Computed values

formula; system; theory; remark; E_ads − E_ads(clean surface), positive if weaker [eV]
SiH3/IrSi(011) (b < a < c setting, Si-terminated) with 8.9 Cl/nm² preadsorbed; cell cross-section 1.57 nm^2; rev-vdW-DF2; "this method missed its lab check on clean surfaces; an adsorbed state may be short-lived"; 0.22